Computed values

Calculations on the (111) surface of Cs2HfCl6 [Fm-3m] (11.9 Å film) with PBEsol yield an ionization potential of 6.83 eV.